{"formula": "Sr2Ca3Ir2", "sg": "C2/m, monoclinic", "xc": "LDA", "V/N [Å3/atom]": 26.6}
{"formula": "ordered In0.6Ga0.4N", "sg": "C2/m, monoclinic", "xc": "PET-OMAD-S (machine-learned potential)", "bulk modulus B0 [GPa]": 179}